DFT results

HSE06 run on BaBr2 in #157, barium-site cesium (site 1 of 2), 1 out of 9 finished: calculated max. energy gap near E_F = 4.846 eV, calculated E_gap (HOMO-LUMO) = 0.000 eV